Calculated properties

Q: What does r²SCAN molecular dynamics give for the recoil ejection of O from the surface of rearranged form of bare monoclinic ZrO2(001) (kick along the outward normal to the O atom, which has 2 O-Zr bonds to the surface and is outermost, 1.07 nm² cell at 0 K, one trajectory after a recoil of 10.22 eV)?
A: The force on oxygen directed back towards the surface at 4.99 fs is 5.45 eV/Å, the force on oxygen directed back towards the surface at 10.82 fs is 5.95 eV/Å, the force on oxygen directed back towards the surface at 16.99 fs is 2.75 eV/Å, the force on oxygen directed back towards the surface at 26.04 fs is 1.92 eV/Å, the force on oxygen directed back towards the surface at 37.22 fs is 1.26 eV/Å and the force on oxygen directed back towards the surface at 50.97 fs is 0.65 eV/Å.